Q: What does rev-vdW-DF2 with HSE06 band edges give for In on C's site in 4H-SiC (P63mc) (on the 2b site with 4 Si neighbours at a mean 1.88 Å, with the pure elements as reservoirs) (remark: not converged with the cell's size; not checked against measurements)?
A: The energy of defect formation with the Fermi level at the gap centre is 9.49 eV and the lowest-formation-energy charge state at midgap is 1 e.

Task: estimate the r²SCAN+rVV10 with HSE06 band edges result for Ta on Mo's site in 2H-MoSe2 (P63/mmc) (with the pure elements as reservoirs) (remark: not checked against measurements).
Answer: energy of defect formation with the Fermi level at the gap centre -0.89 eV and lowest-formation-energy charge state at midgap -1 e

Task: estimate the r²SCAN with HSE06 band edges result for a platinum dopant on a zirconium site (Pt_Zr) in m-zirconium dioxide (under the most favourable growth conditions for the dopant, Δμ_Pt = 0 eV and Δμ_Zr = -9.04 eV relative to the elemental phases) (remark: not checked against measurements).
Answer: energy of defect formation with the Fermi level at the gap centre 1.46 eV

Q: What does rev-vdW-DF2 with HSE06 band edges give for an oxygen dopant on an arsenic site (O_As) in c-boron arsenide (each chemical potential set to the energy per atom of the pure element) (remark: not checked against measurements)?
A: The energy of defect formation with the Fermi level at the gap centre is 0.62 eV and the lowest-formation-energy charge state at midgap is 0.00 e.

Q: What does rev-vdW-DF2 with HSE06 band edges give for a boron dopant on a titanium site (B_Ti) in anatase titanium dioxide (each chemical potential set to the energy per atom of the pure element) (remark: not checked against measurements)?
A: The energy of defect formation with the Fermi level at the gap centre is 4.88 eV and the lowest-formation-energy charge state at midgap is -1 e.

Task: estimate the HSE06 result for an aluminum dopant on a zinc site (Al_Zn) in zinc-blende ZnSe (each chemical potential set to the energy per atom of the pure element) (remark: not checked against measurements).
Answer: energy of defect formation with the Fermi level at the gap centre -0.36 eV, lowest-formation-energy charge state at midgap 1 e and charge-state +1 formation energy (E_F at the VB maximum) -1.57 eV

Q: What does r²SCAN+rVV10 with HSE06 band edges give for Li on In's site in zinc-blende InP (F-43m) (with the pure elements as reservoirs) (remark: not checked against measurements)?
A: The energy of defect formation with the Fermi level at the gap centre is 1.22 eV and the lowest-formation-energy charge state at midgap is -2 e.

Task: estimate the r²SCAN with HSE06 band edges result for interstitial Ru in beta-MoSi2 (P6222) (with the pure elements as reservoirs) (remark: an unsure finite-size correction; a lower state may be missing; not checked against measurements).
Answer: energy of defect formation with the Fermi level at the gap centre 4.67 eV and lowest-formation-energy charge state at midgap -2 e

Task: estimate the rev-vdW-DF2 with HSE06 band edges result for a germanium dopant on a gallium site (Ge_Ga) in corundum-type gallium(III) oxide (each chemical potential set to the energy per atom of the pure element) (remark: not checked against measurements).
Answer: energy of defect formation with the Fermi level at the gap centre 0.14 eV and lowest-formation-energy charge state at midgap 1 e

Task: estimate the r²SCAN with HSE06 band edges result for an arsenic dopant on an oxygen site (As_O) in tetragonal BTO (at the 1b Wyckoff position, CN = 2 (Ti), d_avg = 2.05 Å, growth conditions most favourable for incorporation, Δμ(As) = -0.18 eV, Δμ(O) = -4.18 eV, zero = pure element) (remark: the perfect host is probably unstable at 0 K; not checked against measurements).
Answer: energy of defect formation with the Fermi level at the gap centre 2.38 eV

Q: What does HSE06 give for a vanadium dopant on an aluminum site in α-aluminum oxide (R-3c, rhombohedral) (each chemical potential set to the energy per atom of the pure element) (remark: a hybrid suits this metal reservoir poorly; not checked against measurements)?
A: The energy of defect formation with the Fermi level at the gap centre is 1.26 eV, the lowest-formation-energy charge state at midgap is 0.00 e, the charge-state +2 formation energy (E_F at the VB maximum) is -2.77 eV, the charge-state +1 formation energy (E_F at the VB maximum) is -1.41 eV, the charge-state 0 formation energy (E_F at the VB maximum) is 1.26 eV and the charge-state -1 formation energy (E_F at the VB maximum) is 6.35 eV.

Q: What does r²SCAN+rVV10 with HSE06 band edges give for a lead dopant on a molybdenum site (Pb_Mo) in 2H-molybdenum disulphide (P63/mmc, hexagonal) (each chemical potential set to the energy per atom of the pure element) (remark: not checked against measurements)?
A: The energy of defect formation with the Fermi level at the gap centre is 6.45 eV and the lowest-formation-energy charge state at midgap is -1 e.